Calculated properties

1. 3C-silicon carbide, B interstitial, net charge +1 e: GGA-PBEsol (remark: from a small supercell, whose images affect the defect strongly) B self-force constant along the softest principal axis 8.0 eV/Å², on-site IFC of B (intermediate axis) 22.5 eV/Å², largest eigenvalue of the on-site force-constant matrix of B 22.5 eV/Å²
2. single Sn impurity atom in glassy SiOₓ with x = 1.5, charge state q = +1, electron chemical potential at midgap, average over the cells' most stable sites: r2SCAN+rVV10 on r2SCAN geometries (remark: not checked against measurements; the glass is a bond-switching model) incorporation energy with respect to bulk Sn 2.55 eV, solution energy relative to a free Sn atom -0.84 eV
3. reaction Ni(CH2CCH2)(Cp)* → Ni(Cp)* + CH2CCH2* on Ni-terminated δ-Ni2Si(100) (axes b < a < c): optB88-vdW//rev-vdW-DF2 (remark: this method puts whole depositions too far uphill) ΔE of reaction with adsorbates at infinite separation -0.15 eV
4. transition state of the gas-phase reaction Hf(N(CH3)2)3Cp + Si(NH2)4 → Hf(NHSi(NH2)3)(N(CH3)2)2Cp + HN(CH3)2, singlet path; second reactant: a molecular model of an amino group; surface modeled: silicon nitride: ωB97X-D3(BJ) (remark: another of the model's groups binds in the highest saddle, which may lie too low) breaking Hf–N bond length 2.35 Å, Mayer bond order of the scissile hafnium–nitrogen bond 0.56, breaking H–N bond length 1.21 Å, Mayer bond order of the scissile hydrogen–nitrogen bond 0.49, bond-forming Hf···N distance 2.40 Å, Mayer bond index for the forming Hf-N bond 0.54
5. aqueous cleavage of the B-O bond of [B(OH)F2-OSiH3]⁻ (a cluster model of borosilicate glass) by HF, with 3 extra water molecules treated explicitly, 1 mol L⁻¹ etchant, via a dissociative pathway: DLPNO-CCSD(T)/CBS//B3LYP-D4 plus ωB97M-V/SMD solvation (remark: this method missed its lab check; the change with temperature is unreliable; rough, as its top isn't a saddle) per-bond log10 TST rate (rate in s⁻¹) for 1 M etchant at T = 80 °C 0.5
6. CaF2-type PtGa2: r2SCAN + SOC + Boltzmann transport (remark: the same calculation in r2SCAN missed its lab check; the phonons aren't converged) phonon-limited electron mean free path at 295 K, calculated as ρλ divided by the phonon-limited resistivity 7.28 nm, electronic mean free path at 295 K, weighted by contribution to the current 7.66 nm
7. molybdenum diarsenide (space group C2/m, #12), crystal structure from r²SCAN, cell edges b, c, a in order of increasing length: r²SCAN resistivity × mean free path (constant MFP, based on direction-averaged conductivity) 26.8 ×10⁻¹⁶ Ω m²
8. a free-standing (111) film of 10 cation layers cut from monoclinic (P21/c) HfO2, bare: one-shot HSE06 on r2SCAN+rVV10 orbitals and geometries (remark: this method missed its lab check; the k-mesh can miss a band edge) bulk-referenced ionization potential (average of the two surfaces) 8.13 eV
9. alpha-alumina, S substituting for O, total magnetic moment 0 μB for q = +4 and 1 μB for q = +3: DD-r2SCAN (remark: it has rearranged away from the named sites; one charge is never the lowest (negative U); an unsure charge correction) generalised configuration coordinate offset ΔQ between the +4 and +3 charge states 3.18 amu^½ Å, peak atomic displacement for the +4/+3 charge-state pair 0.37 Å
10. (NH)_Se substitutional defect in an isolated InSe monolayer: HSE (remark: not checked against measurements) formation energy when neutral (from N2 gas, H2 gas and solid Se) 1.00 eV
11. amorphous 2:1:1 indium-gallium-zinc oxide, O atom (bonded to 1 In, 2 Ga and 1 Zn; 3.59 Å from the defect) at interstitial H (charge -1; as H on metal; nearest metals Zn at 1.6 Å, Zn at 1.7 Å, In at 2.6 Å, Ga at 2.9 Å and Zn at 3.2 Å): r²SCAN (remark: such values missed their lab check; a learned potential made the glass; usually not the lowest form at this charge; includes a lasting rearrangement of the glass) C_Q(¹⁷O) -3.14 MHz, asymmetry ηQ of the quadrupole coupling tensor 0.59
12. Si(111), with one H on each top Si atom, etch step (*Si)Si(OH)3 + HF(g) → *SiH + SiF(OH)3(g) (HF breaking the last Si-Si back bond; once the site has reacted with 2 H2O), 1.15 nm² cell: ωB97M-V//r2SCAN+rVV10 (remark: not checked against measurements) E_ads of the reactant prior to reaction (more negative = stronger binding) -0.50 eV, reaction energy ΔE = E(separated products) − E(separated reactants) -1.79 eV, reaction energy before product desorption, relative to the separated reactants -2.23 eV, energy of the desorbed gaseous product relative to its adsorbed state 0.43 eV
13. TiN(111) with a complete O monolayer at the would-be N positions and 1/3 ML of H bound to O, I atom (bonded to Hf; accepting an H bond from O; one of 4 alike) of intact adsorbed HfI4, surface concentration Γ = 1.08 nm⁻²: r2SCAN ΔSCF on r2SCAN+rVV10 geometries (remark: not checked against measurements; an idealized termination) BE(I 3d5/2) + Φ(adsorbate-free surface) − BE(I 3d5/2, I bonded to Hf in HfI4 gas) -3.43 eV, initial-state part of BE(I 3d5/2) + Φ(adsorbate-free surface) − BE(3d5/2 of Hf-bonded I in HfI4 gas) -2.09 eV, core-hole screening part of the I 3d5/2 CLS relative to I bonded to Hf in an isolated HfI4 molecule, with the pre-adsorption surface work function added to the binding energy -1.34 eV
14. homogeneous gas reaction in which ScCl3 and Al(CH3)3 swap ligands to yield Sc(CH3)Cl2 and Al(CH3)2Cl: r2SCAN-D4//ωB97X-D3(BJ) (remark: not checked against measurements) reaction enthalpy ΔHr (298 K) 46.4 kJ/mol
15. clean (0001) surface of ruthenium, reaction [C2H5O]* + Ru(dmbd)(CO)3 → [C2H5O]Ru(dmbd)(CO)2* + CO (Ru(dmbd)(CO)3 = tricarbonyl(2,3-dimethylbutadiene)ruthenium) at a full inhibitor layer of ethanol (bound by EtOH → C2H5O* + ½ H2; 5.7 per nm²), less one molecule per cell,, 1.57 nm² periodic slab, gas held at 10 Pa: transition-state theory on rev-vdW-DF2//r2SCAN+rVV10 (remark: not checked against measurements; from a constrained structure, not a true saddle; the top may be a constrained point on the way into the layer; with estimated vibrations) Arrhenius activation energy of the surface reaction starting from the adsorbed state at 250 °C 1.39 eV, lg(k/s⁻¹) for the reaction starting from the adsorbed state, 250 °C -1.3, log10(k_rev/s⁻¹) at 250 °C -6.4, log10 of the reaction probability at 250 °C -17.6
16. amorphous 5:1:3 indium-gallium-zinc oxide, O atom (bonded to 2 In and 2 Zn; 3.77 Å from the defect) at an O vacancy holding one H (charge +1; as H on metal; the missing O was bonded to 1 Ga and 2 Zn; nearest metals Ga at 1.9 Å, Zn at 2.0 Å, Zn at 2.3 Å, In at 3.0 Å and Ga at 3.4 Å): r²SCAN (remark: not checked against measurements; a learned potential made the glass; without the cell's charged background, about 0.2 eV higher per unit of positive charge; with the core hole its sign may differ) initial-state O 1s core-level shift (CLS) from the mean O binding energy in the defect-free film 0.47 eV, O 1s binding energy shift without final-state effects, relative to the same atom in the absence of the defect 0.20 eV